Calculated properties

compound, symmetry, system, method, remark, result, observed
ScCdInO4, R3m, "(11-20) surface, 8.5 Å film", PBEsol, -, ionization potential 5.43 eV, -
SnSi2Ge3, Imm2, -, HSEsol, -, calculated band gap 0.79 eV, -
(0001)-oriented VAlBi surface, P3112, 7.2 Å slab, vdW-DF-cx, -, magnetic moment 0.67 μB/atom, -
In5GaAl2P8, Fmm2, -, PBEsol, -, density 4.211 g/cm³; mean distance to the nearest neighbour 2.427 Å; lattice constant a 8.073 Å; lattice constant b 8.074 Å; lattice constant c 22.88 Å; mean distance from In to its 4 nearest neighbours 2.530 Å, -
YCuZnP2, P3m1, "neutral Cu vacancy, 30-atom cell, from the pure elements", PBEsol, -, formation energy 0.95 eV, -
MgGeN2, P3m1, -, PBEsol, -, shear modulus (Hill average) 70.86 GPa; Young's modulus (Hill average) 181.9 GPa; elastic constant C11 253.9 GPa; elastic constant C12 100.1 GPa; elastic constant C13 69.94 GPa; elastic constant C33 275.0 GPa, -
GaInAsSb, P3m1, "(11-20) surface, 8.7 Å film", PBEsol, -, ionization potential 4.84 eV, -
In2SeS, P3m1, "nanosheet, layer number N = 1", HSE06@PBE, -, calculated smallest direct gap 2.530 eV, -
rocksalt HfC, -, -, PBE, -, volume 12.5 Å³/atom, -
Se, P3121, -, LDA, -, calculated widest gap near the Fermi level 0.294 eV; calculated gap between filled and empty levels 0.294 eV, band gap = 1.8 eV (grey (trigonal))
Tl3InGa2C3, P-62m, "(10-10) surface, 21.4 Å film", PBEsol, -, mean distance to the nearest neighbour 2.361 Å; distance between the film's outermost nuclei 21.45 Å; shortest distance between two atoms 1.921 Å, -
(0001)-oriented FeRu3 surface, P63/mmc, 4.2 Å slab, RPBE, doubtful: it includes the strain energy of another functional's geometry, surface energy 2.42 J/m2, -
SnPtSe4, P2/m, "nanosheet, layer number N = 1", PET-OMat-S (machine-learned potential), doubtful: it includes the strain energy of another functional's geometry, formation energy -0.39 eV/atom, -
(001)-oriented Si surface, C2/m, "slab thickness 4.7 Å, H-passivated", LDA, -, electron affinity 3.64 eV, -
(001)-oriented NiSb2 surface, Pnnm, 5.8 Å slab, PBE, -, work function 4.50 eV, -
(001)-oriented distorted antiperovskite Ca3NAs surface, -, 10.0 Å slab, PBE, -, ionization potential 1.26 eV, -
Hf2GaSb3, P-4m2, "neutral Sb vacancy (8-fold site), 24-atom cell", r2SCAN, -, mean outward shift of the defect site's first shell of neighbours -0.076 Å; largest shift of a host atom 0.202 Å, -
Si2CGe, P3m1, -, PBE+D3, -, density of states within about 0.4 eV of the Fermi level 0.129 states/eV per atom, -
ZrTi3O8, Cmmm, "(010) surface, 9.8 Å film", r2SCAN, -, electron affinity 5.46 eV, -
(001)-oriented α-MoGe2 surface, -, 4.3 Å slab, PBEsol, -, surface energy 2.37 J/m2, -
Ga3BiO7, R3m, -, PBE, -, lattice constant a 8.541 Å; lattice constant c 6.709 Å; density 6.230 g/cm³; mean distance to the nearest neighbour 1.927 Å; mean distance from Bi to its 4 nearest neighbours 2.019 Å, -
In2ScGaAl4N8, Cm, -, mBJ, -, electron effective mass 0.30 m_e, -
(11-20)-oriented MgZnTe2 surface, P3m1, 6.6 Å slab, PBEsol, -, calculated smallest direct gap 2.350 eV, -
Si2Sb3AsO14, P3, -, PBEsol, -, formation energy -1.34 eV/atom, -